We ran DFT (r2SCAN) on Au4 Pd1 Ti1 [P2_1/m] and found that its states at the Fermi level per eV per atom of its element (Ti 3d) is 1.62, its states at the Fermi level per eV per atom of its element (Pd 4d) is 0.31 and its states at the Fermi level per eV per atom of its element (Au 5d) is 0.10.

We ran DFT (r2SCAN) on Cr1 Hf6 Si2 [P-62m] and found that its states at the Fermi level per eV per atom of its element (Hf 5d) is 0.76, its states at the Fermi level per eV per atom of its element (Cr 3d) is 0.61 and its states at the Fermi level per eV per atom of its element (Si 3p) is 0.17.

We ran r²SCAN+rVV10 on YScTe2 [R-3m] and found that its states at the Fermi level per eV per atom of its element (Y 4d) is 0.86, its states at the Fermi level per eV per atom of its element (Sc 3d) is 1.41, its states at the Fermi level per eV per atom of its element (Te 5s) is 0.009 and its states at the Fermi level per eV per atom of its element (Te 5p) is 0.075.

When Pd4Pt3Au2 [C2/m] is calculated with DFT (r2SCAN), the states at the Fermi level per eV per atom of its element (Pd 4d) is 1.32, the states at the Fermi level per eV per atom of its element (Pt 5d) is 1.50 and the states at the Fermi level per eV per atom of its element (Au 5d) is 0.26.

We ran DFT (r2SCAN) on Au1 Nb3 [Cmmm] and found that its states at the Fermi level per eV per atom of its element (Nb 4d) is 0.71 and its states at the Fermi level per eV per atom of its element (Au 5d) is 0.15.

When SrMgGaAl2 [Imm2] is calculated with DFT (r2SCAN), the states at the Fermi level per eV per atom of its element (Sr 4d) is 0.32, the states at the Fermi level per eV per atom of its element (Ga 4s) is 0.018, the states at the Fermi level per eV per atom of its element (Ga 4p) is 0.30 and the states at the Fermi level per eV per atom of its element (Al 3p) is 0.22.

When Co4 La3 Si4 [I-43m] is calculated with DFT (r2SCAN), the states at the Fermi level per eV per atom of its element (La 5d) is 0.41, the states at the Fermi level per eV per atom of its element (La 4f) is 0.070, the states at the Fermi level per eV per atom of its element (Co 3d) is 0.50 and the states at the Fermi level per eV per atom of its element (Si 3p) is 0.21.

We ran r²SCAN+rVV10 on La5Sn2Bi2 [Cmce] and found that its states at the Fermi level per eV per atom of its element (La 5d) is 1.02, its states at the Fermi level per eV per atom of its element (La 4f) is 0.070, its states at the Fermi level per eV per atom of its element (Sn 5s) is 0.007, its states at the Fermi level per eV per atom of its element (Sn 5p) is 0.10, its states at the Fermi level per eV per atom of its element (Bi 6s) is 0.007 and its states at the Fermi level per eV per atom of its element (Bi 6p) is 0.080.

We ran DFT (r2SCAN) on Ag1 Au1 Ba5 [P2_1/m] and found that its states at the Fermi level per eV per atom of its element (Ba 5d) is 0.96, its states at the Fermi level per eV per atom of its element (Ag 4d) is 0.027 and its states at the Fermi level per eV per atom of its element (Au 5d) is 0.036.

We ran DFT (r2SCAN) on Ca3Au3Ga [C2/m] and found that its states at the Fermi level per eV per atom of its element (Ca 3d) is 0.44, its states at the Fermi level per eV per atom of its element (Au 5d) is 0.066, its states at the Fermi level per eV per atom of its element (Ga 4s) is 0.058 and its states at the Fermi level per eV per atom of its element (Ga 4p) is 0.93.

When N1 Ni2 W3 [P4_132] is calculated with DFT (r2SCAN), the states at the Fermi level per eV per atom of its element (W 5d) is 0.35, the states at the Fermi level per eV per atom of its element (Ni 3d) is 0.48 and the states at the Fermi level per eV per atom of its element (N 2p) is 0.077.

When Fe1 Si3 Y3 [C2/m] is calculated with DFT (r2SCAN), the states at the Fermi level per eV per atom of its element (Y 4d) is 0.65, the states at the Fermi level per eV per atom of its element (Fe 3d) is 0.72 and the states at the Fermi level per eV per atom of its element (Si 3p) is 0.16.

We ran DFT (r2SCAN) on Mn2 N1 Pt1 [Pmmn] and found that its states at the Fermi level per eV per atom of its element (Mn 3d) is 0.28, its states at the Fermi level per eV per atom of its element (Pt 5d) is 0.24 and its states at the Fermi level per eV per atom of its element (N 2p) is 0.20.

We ran DFT (r2SCAN) on Ge1 Pd6 Y2 [P-3m1] and found that its states at the Fermi level per eV per atom of its element (Y 4d) is 0.35, its states at the Fermi level per eV per atom of its element (Pd 4d) is 0.21, its states at the Fermi level per eV per atom of its element (Ge 4s) is 0.053 and its states at the Fermi level per eV per atom of its element (Ge 4p) is 0.75.

When Co1 Mo2 P4 V1 [P-3m1] is calculated with DFT (r2SCAN), the states at the Fermi level per eV per atom of its element (V 3d) is 1.05, the states at the Fermi level per eV per atom of its element (Mo 4d) is 0.54, the states at the Fermi level per eV per atom of its element (Co 3d) is 0.67 and the states at the Fermi level per eV per atom of its element (P 3p) is 0.13.

We ran r²SCAN+rVV10 on Sr2AlSnSe5 [Cmc21] and found that its states at the Fermi level per eV per atom of its element (Sr 4d) is 0.076, its states at the Fermi level per eV per atom of its element (Al 3p) is 0.038, its states at the Fermi level per eV per atom of its element (Sn 5s) is 0.71, its states at the Fermi level per eV per atom of its element (Sn 5p) is 0.10 and its states at the Fermi level per eV per atom of its element (Se 4p) is 0.27.